r2SCAN predicts that a neutral O vacancy in Ba2Ir3O10 (space group C2/m) (O-rich) has a ΔE_f of 1.81 eV.